Q: What does r2SCAN+rVV10 on rev-vdW-DF2 geometries give for an ordered monolayer of the carboxylic acid C7HF5O2 (R-COOH → RCOO* + ½ H2, R = pentafluorophenyl) on clean Pt(111) single-crystal surface (packing density 3.75 molecules/nm², 2 per supercell) (remark: not checked against measurements)?
A: The reaction energy per molecule relative to the uncoated surface and gas-phase molecules (negative = favorable) is -0.93 eV and the surface work function prior to functionalisation is 5.83 eV.